Simulation summary

| formula | system | theory | remark | nuclear quadrupole coupling constant C_Q of ¹⁷O [MHz] | asymmetry ηQ of the quadrupole coupling tensor |
|---|---|---|---|---|---|
| a-InGaZnO₄ cooled at a rate of 270 × 10¹² K/s | O atom (neighbours Ga at 1.89 Å (which has 5 O), Ga at 1.92 Å (4 O), Zn at 1.93 Å (4 O); 3.53 Å from the defect) at interstitial H (charge -1; as H on metal; nearest metals Ga at 1.7 Å, Zn at 1.8 Å, Zn at 2.6 Å, In at 3.0 Å and Ga at 3.1 Å) | HSE06 on r2SCAN geometries | such values missed their lab check; a learned potential made the glass; usually not the lowest form at this charge | 5.69 | 0.32 |